Crystal; Space group; Case; Method; Remark; m_h* (harmonic average over directions) [m_0]
magnesium tin nitride (MgSnN2); No. 166; -; WC; doubtful; 0.931
orthorhombic SiSe2; Ibam; +1.5% biaxial strain in the (100) plane; PBEsol+D3(BJ); -; 1.286
Ag2TiWO6; No. 146; -; LDA+U; doubtful; 1.891
Ba3Sn2As4; No. 14; -; PBEsol; -; 1.070